reaction Rh(acac)(cod)* → Rh(cyclo[CCH2CH2CHCHCH2CH2CH])(acac)* + H* on Rh(211) precovered with 5.6 CH3 per nm², 1.78 nm² cell, acac: acetylacetonate, cod: 1,5-cyclooctadiene | optB88-vdW//rev-vdW-DF2 (remark: the same calculation in rev-vdW-DF2 missed its lab check on clean surfaces' barriers; the clean surface was searched harder than the layer; it binds differently on the clean surface) | change in apparent activation energy relative to the clean surface, both measured from the gas phase: 2.48 eV
amorphous SiO2 with 4.1 OH per nm², band of the O-H stretch of hydrogen-bonded OH bonded to Si (the higher in wavenumber of 2 such; 2 modes per cell) at the reacting site before the step O-H* + (O)2Hf(C5H5)(NMe2)* → (O)3Hf(C5H5)* + HNMe2 (earlier: HfCp(NMe2)3 binds at O-H and loses NMe2 as HNMe2, then the grafted group loses NMe2 as HNMe2 to another O-H), 1.5 nm² cell | r²SCAN+rVV10 (remark: such values missed their lab check in r2SCAN+rVV10; one small patch, and a learned potential made the glass) | intensity-weighted average harmonic wavenumber: 3612 1/cm | harmonic wavenumber after deuteration (H → D): 2632 1/cm
reaction Ni(acac)2* → Ni(acac)* + acac* on Ni/Si-terminated NiSi(111) precovered with 3.9 CH3 per nm², 1.54 nm² cell, acac: acetylacetonate | rev-vdW-DF2 (remark: this method missed its lab check on clean surfaces' barriers; the path may rise further; a lower path may have been missed; any barrier to entering the layer is left out; only an estimate, as no saddle converged; DFT didn't follow the whole path) | apparent activation barrier, referenced to the gas-phase reactant: -1.03 eV
amorphous In-Zn-O with In:Zn = 2:1, Zn atom (bonded to 4 O; 3.51 Å from the defect) at an O vacancy holding one H (charge -1; as H on metal; the missing O was bonded to 3 In; nearest metals In at 1.7 Å, In at 1.9 Å, In at 2.2 Å, In at 3.3 Å and In at 3.7 Å) | LAK on r²SCAN geometries (remark: such values missed their lab check; a learned potential made the glass; it may ionize in a larger cell; metals trap two of the electrons, and in HSE06 such forms are almost never as stable as charge +1) | ⁶⁷Zn quadrupole coupling C_Q (eQV_zz/h): 19.6 MHz
Si₂H₆* → 2 SiH₃* on Si-precovered Ru(101̄5) (5.9 Si/nm²), 1.35 nm² cell | optB88-vdW//rev-vdW-DF2 (remark: not checked against measurements; an adsorbate has partly split; an adsorbed state may be short-lived; it may split as it lands) | reaction energy at infinite separation of the adsorbed species: -1.38 eV
amorphous Ga-Zn-O with Ga:Zn = 1:1, O atom (neighbours Ga at 1.85 Å (which has 4 O), Ga at 1.86 Å (4 O), Zn at 2.10 Å (3 O); 3.36 Å from the defect) at an O vacancy (charge 0; the missing O was bonded to 2 Ga and 1 Zn; nearest metals Ga at 1.6 Å, Zn at 1.7 Å, Ga at 2.8 Å, Zn at 3.0 Å and Ga at 3.2 Å), 1 eV broadening, energy scale calibrated to ZnO's measured peak | r²SCAN with half a core hole (remark: such values missed their lab check; a learned potential made the glass) | O K-edge onset energy (σ = 0.25 Mb): 532.15 eV | centre of gravity of the oxygen K-edge X-ray absorption spectrum over 528–548 eV: 539.01 eV | O K-edge XANES peak energy (peak 1 of 3): 538.7 eV | O K-edge NEXAFS peak energy (2nd peak out of 3): 543.9 eV | oxygen K-edge NEXAFS peak position (3rd peak out of 3): 547.1 eV
bare β-Si3N4(0001), C atom (bonded to H and 2 C, and to Si of the surface) of intact adsorbed Pt(MeCp)Me3, coverage 0.67 per nm² | r²SCAN ΔSCF on r²SCAN+rVV10 geometries (remark: not checked against measurements; the surface is metastable, as it has a lower form; partly dissociated, with a bond stretched by over 18%; at best metastable, as a reacted form is lower) | core-level C 1s binding-energy shift (relative to C bonded to H, 2 C and Pt in gaseous Pt(MeCp)Me3, 1.41, 1.43 and 2.33 Å from its heavy neighbours): -0.44 eV | initial-state part of the C 1s shift (relative to C bonded to H, 2 C and Pt in gaseous Pt(MeCp)Me3, 1.41, 1.43 and 2.33 Å from its heavy neighbours): 0.37 eV | final-state (screening) part of the C 1s shift (relative to C bonded to H, 2 C and Pt in gaseous Pt(MeCp)Me3, 1.41, 1.43 and 2.33 Å from its heavy neighbours): -0.81 eV
corundum (Al₂O₃), defect pair of an Y-for-Al substitution and a missing Al atom, charge 0, spin 1/2, about C1 symmetry, nucleus: Al with 6 O at 1.86 to 1.94 Å, 1.89 Å from the atom with the most spin | HSE06 (remark: a lower, rearranged state exists; the isotropic part lacks core polarization) | ²⁷Al Fermi contact coupling A_iso: -19.1 MHz | ²⁷Al anisotropic hyperfine constant b (A∥ = a + 2b): 1.12 MHz
amorphous oxide with a metal composition of In:Ga:Zn = 2:1:2, Zn atom (neighbours O at 1.90, 1.96 and 1.97 Å; H at 1.70 Å; nearest metal Zn at 2.66 Å; 1.7 Å from the defect) at an O vacancy with one H 2.3 Å away (charge -1; as H on metal; the missing O was bonded to 2 In and 1 Zn; the metals nearest to the vacant site are In at 1.6 Å, In at 1.8 Å, Zn at 2.3 Å, Zn at 2.8 Å and Zn at 3.3 Å) | r²SCAN ΔSCF (remark: not checked against measurements; a learned potential made the glass; metals trap two of the electrons, and in HSE06 such forms are almost never as stable as charge +1; without the cell's charged background, about 0.2 eV higher per unit of positive charge) | ΔBE(Zn 2p) relative to the Zn mean in the defect-free film: -0.04 eV
amorphous oxide with a metal composition of In:Ga:Zn = 1:4:1, Zn atom (with a share of the trapped electrons; neighbours O at 1.92, 1.99 and 2.04 Å; nearest metal Zn at 2.51 Å; 1.68 Å from the defect) at an O vacancy (charge 0; the missing O was bonded to 1 In, 1 Ga and 2 Zn; nearest metals Zn at 1.7 Å, In at 1.7 Å, Zn at 1.8 Å, Ga at 2.4 Å and Ga at 3.6 Å) | LAK on r²SCAN geometries (remark: such values missed their lab check; a learned potential made the glass) | ⁶⁷Zn quadrupole coupling C_Q (eQV_zz/h): 15.3 MHz | quadrupole asymmetry parameter η: 0.74
O₃(ad) on an Ir(111) slab preloaded with 1.9 C5H4Et groups per nm², 1.61 nm² cell | rev-vdW-DF2 (remark: includes a transfer of charge that depends on the cell, and is probably overstated; an adsorbed state may be short-lived; only a state on top of the layer, and a chemisorbed one may have been missed; it may split as it lands) | net QTAIM charge on the adsorbate: -0.47 e | work function change upon adsorption, ΔΦ: 0.96 eV | maximum harmonic vibrational wavenumber of the adsorbate: 1038 1/cm
tetragonal (P42/nmc) Hf0.5Zr0.5O2 with Be on 3.12% of the cation sites and compensating vacancies on 1.56% of the O sites, clamped to the polar phase's (001) plane at -2% biaxial strain, in its own lowest orientation, one quasi-random Zr16Hf15BeO63 cell | HSE06 on r²SCAN+rVV10 geometries (remark: not checked against measurements) | highest occupied energy level vs. that of the ferroelectric Pca2_1 film, aligned on the anions: -0.04 eV | lowest unoccupied level relative to that of the polar Pca21 film, aligned at the anions: 0.23 eV
c-BN, defect pair of a Mg-for-B substitution and a missing N atom, charge 0 | r²SCAN (remark: such values missed their lab check) | N 1s core-electron binding energy shift ΔCEBE referenced to defect-free bulk (initial-state model, mean of 3 atoms at a distance of 2.3 Å from the defect centre): -1.72 eV | N 1s core-electron binding energy shift ΔCEBE referenced to defect-free bulk (initial-state model, mean of 6 atoms at a distance of 2.6 Å from the defect centre): 0.41 eV | N 1s core-electron binding energy shift ΔCEBE referenced to defect-free bulk (initial-state model, mean of 2 atoms at a distance of 3.0 Å from the defect centre): 0.42 eV | initial-state N 1s BE shift vs. pristine bulk (one atom, 3.1 Å from defect center): 0.42 eV
gaseous GaC12H26NO3 in the saturated vapor over solid Ga2(C11H23NO3)2(Me)2 (C11H23NO3 has SMILES COCCN(CC(C)(C)[O-])CC(C)(C)[O-]), molecular crystal, space group P-1, 1 formula unit per primitive cell, hypothetical packing copied from the Al analogue | r²SCAN-D4//rev-vdW-DF2 (remark: the same calculation in rev-vdW-DF2 missed its lab check on differences between like compounds; melting and decomposition are ignored; this method overstates metal-organics' vapor pressures, on average over tenfold) | equilibrium mole fraction at the temperature corresponding to a vapor pressure of 1 mmHg: 0.10
interstitial O near the interface of Al2O3 on Al0.25Ga0.75N(0001), 4.8 Å into the Al0.25Ga0.75N from interface 1, the Ga face, (0001), of Al0.25Ga0.75N against Al2O3, bonded to 2 Al + 2 Ga at charge +2, bonded to 3 Al at charge -2 | r²SCAN (remark: one site in one model; includes a wider rearrangement of the stack; the defect moves or rebonds away from this site; the same calculation in HSE06 missed its lab check) | thermodynamic charge-state transition energy (+2/0) from the valence band top of Al₀.₂₅Ga₀.₇₅N: 0.69 eV | thermodynamic charge-state transition energy (0/-2) from the valence band top of Al₀.₂₅Ga₀.₇₅N: 2.48 eV
m-HfO₂(1̄11) fluorinated to 18.3 F atoms/nm², one impact of a neutral 75 eV Ar atom, incident along the normal, aimed at a point 0.1 Å from the highest atom, which is F, on a line that passes 0.08 Å from F 1.8 Å above the top and 0.69 Å from Hf at the top, slab at 0 K | RPBE molecular dynamics (remark: not checked against measurements; the slab relaxed to another structure in this functional; one trajectory, not a mean) | maximum depth d_max of Ar below the topmost host atom (negative above it): -1.20 Å | max. target-atom recoil energy: 44.91 eV